Calculated properties

compound, case, functional, remark, ε_∞ (mean)
polar orthorhombic (Pca21) HfO2 with Cr on 6.25% of the cation sites and compensating vacancies on 1.56% of the O sites, "stress-free, one quasi-random Hf30Cr2O63 cell", HSE06, not checked against measurements, 4.43
tetragonal (P42/nmc) HfO2 with Al on 6.25% of the cation sites and compensating vacancies on 1.56% of the O sites, "clamped to the polar phase's (111) plane at -2% biaxial strain, in its own lowest orientation, one quasi-random Hf30Al2O63 cell", r2SCAN, "not checked against measurements; the tetragonal cell is distorted, and is tetragonal only on average", 4.59
"tetragonal (P42/nmc) HfO2 with Y on 12.5% of the cation sites, Ti on 6.25% of the cation sites and compensating vacancies on 3.12% of the O sites", "stress-free, one quasi-random Hf26Y4Ti2O62 cell", LDA, "not checked against measurements; the tetragonal cell is distorted, and is tetragonal only on average", 5.16
"monoclinic Hf0.5Zr0.5O2, space group P21/c, doped with erbium (6.25% of cation sites) and containing 1.56% compensating oxygen vacancies", "σ = 0, single SQS configuration, Hf15Zr15Er2O63", r2SCAN, not checked against measurements, 4.62
Mg-doped tetragonal (P42/nmc) ZrO2 with Mg on 6.25% of cation sites and compensating vacancies on 3.12% of O sites, "in-plane lattice fixed to the polar phase's (001) plane at -2% biaxial strain, most stable orientation of this phase, one Zr30Mg2O62 special quasirandom structure", PBEsol, not checked against measurements, 5.40
Ba-doped tetragonal (P42/nmc) Hf0.5Zr0.5O2 with Ba on 3.12% of cation sites and compensating vacancies on 1.56% of O sites, "in-plane lattice fixed to the polar phase's (111) plane at +2% biaxial strain, most stable orientation of this phase, one Zr16Hf15BaO63 special quasirandom structure", r2SCAN, "not checked against measurements; the tetragonal cell is distorted, and is tetragonal only on average", 4.84
"monoclinic Hf0.5Zr0.5O2, space group P21/c, doped with indium (18.8% of cation sites) and containing 4.69% compensating oxygen vacancies", "σ = 0, single SQS configuration, Hf13Zr13In6O61", r2SCAN, not checked against measurements, 4.54
Co-doped tetragonal (P42/nmc) ZrO2 with Co on 3.12% of cation sites and compensating vacancies on 1.56% of O sites, "σ = 0, single SQS configuration, Zr31CoO63", r2SCAN, not checked against measurements, 5.06
tetragonal ZrO2 in P42/nmc with Al at 3.12% and Y at 3.12% of the cation sites and O vacancies at 1.56% of the O sites for charge neutrality, "σ = 0, single SQS configuration, Zr30AlYO63", LDA, not checked against measurements, 5.47
"oxygen-deficient, strontium-doped ZrO2 in the polar Pca21 structure (compensating vacancies on 3.12% of O sites, dopants on 6.25% of cation sites and filling adjacent cation layers one by one along the c axis)", "variable-cell relaxation to zero stress, Zr30Sr2O62 supercell", HSE06, not checked against measurements, 4.56
monoclinic (P21/c) HfO2 with Dy on 6.25% of the cation sites and compensating vacancies on 1.56% of the O sites, "stress-free, one quasi-random Hf30Dy2O63 cell", r²SCAN+rVV10, not checked against measurements, 4.51
"Ga+Nb co-substituted ZrO2 with the tetragonal P42/nmc structure (cation-site fractions: 3.12% Ga, 3.12% Nb)", "σ = 0, single SQS configuration, Zr30GaNbO64", HSE06, not checked against measurements, 4.74